DFT results

HSE06 run on Al2CO (space group P-6m2), neutral O vacancy, 32-atom cell finished: calculated largest E_g near the Fermi energy = 2.143 eV, calculated ε(lowest unoccupied) − ε(highest occupied) = 2.143 eV
rVV10 run on GeBiSbTe4 (space group R3m, rhombohedral), 2D slab, number of layers: 1 (remark: doubtful) finished: EA = 4.91 eV
RPBE run on GeSi5 (space group I-4m2, tetragonal), neutral Cu interstitial defect (Cu_i), 30-atom supercell, Ge-rich conditions (remark: doubtful: it includes the strain energy of another functional's geometry) finished: E_form = 1.68 eV
optB86b-vdW run on In3PAsSb (010) surface (space group Cm, monoclinic), t_film = 8.9 Å finished: EA = 4.11 eV